First-principles data

LiNO3·3H2O in #63, (110) surface plane, top layer a half-occupied layer of Li, then 2 O | r2SCAN+rVV10 | surface energy 0.28 J/m2
Sc4RuCu2Ga in #166, (11-20) surface plane, top layer Sc4RuCu2Ga, then Sc4RuCu2Ga | r2SCAN | surface energy 1.48 J/m2
Pd5Te in #12, (001) surface plane, top layer a half-occupied layer of Te, then Pd | r2SCAN | surface energy 1.17 J/m2
LaRhAsN in P4/nmm, (100) surface, ending in LaRhAsN over LaRhAsN | r2SCAN | surface energy 1.22 J/m2
A15 Nb3Al in #223, (110) surface plane, top layer a half-occupied layer of Nb, then Nb and Al | r2SCAN | surface energy 2.40 J/m2
stannite Cu2FeSnS4, (101) surface plane, top layer a half-occupied layer of Sn, then S | r2SCAN | surface energy 0.63 J/m2
Cu2SiSeS2 in Imm2, (100) surface, ending in Cu2SiSeS2 over Cu2SiSeS2 | r2SCAN | surface energy 0.36 J/m2
NbNiB2 in #62, (001) surface plane, top layer B, then Nb | r2SCAN | surface energy 2.87 J/m2